Computed values

At the r2SCAN+rVV10 level, a neutral V_{Pb} center in P1 Pb3 Zr5 in #193 (pure-element reservoirs, 36-atom supercell) shows a formation energy of 3.48 eV.

According to AM05, a neutral La_{i} center in Ir1 La3 Pd2 Sn3 in #189 (pure-element reservoirs, 27-atom supercell) (remark: doubtful: it includes the strain energy of another functional's geometry) has a formation energy of 4.17 eV.

At the r2SCAN+SOC level, a neutral V_{Zr} center (6-fold site) in Al1 Sb4 Sn1 Zr10 in #5 (pure-element reservoirs, 32-atom supercell) (remark: doubtful: it includes the strain energy of another functional's geometry) shows a formation energy of 1.62 eV.

At the DFT (r2SCAN) level, a neutral Ru-on-Al antisite (next to 10 Al and 1 Ru) in RuNiAl12 in Amm2 (42-atom cell, from the pure elements) shows a formation energy of -1.80 eV.

At the SevenNet-0 (machine-learned potential) level, a neutral Tl_{i} center in Ag1 F6 Rh1 Tl1 in #149 (pure-element reservoirs, 27-atom supercell) shows a formation energy of -1.84 eV.

At the hybrid DFT (HSE06) level, a neutral V_{Ti} center (12-fold site) in Al1 B4 Ti3 in #47 (pure-element reservoirs, 32-atom supercell) (remark: doubtful: it includes the strain energy of another functional's geometry) shows a formation energy of 5.67 eV.

At the hybrid DFT (HSE06) level, a neutral Ge_{i} center in Ge2 Ru2 Sc1 in #139 (pure-element reservoirs, 25-atom supercell) (remark: doubtful: it includes the strain energy of another functional's geometry) shows a formation energy of 1.72 eV.

According to DFT (r2SCAN), a neutral V_{Al} center in Al1 Au6 Y1 in #12 (pure-element reservoirs, 32-atom supercell) has a formation energy of 1.28 eV.